Calculated properties

Q: What does r²SCAN give for BaSrH4 [P4/mmm, #123]?
A: The convex hull distance ΔE_hull is 47 meV atom⁻¹, the energy of cohesion is 2.80 eV atom⁻¹ and the mass per unit volume is 3.35 g/cm3.

Q: What does r2SCAN+rVV10 give for Ba3Sr3Bi2N2 [P63/mmc, #194]?
A: The convex hull distance ΔE_hull is 11 meV atom⁻¹, the energy of cohesion is 3.81 eV atom⁻¹, the mass per unit volume is 6.06 g/cm3 and the formation energy with SOC is -1.074 eV atom⁻¹.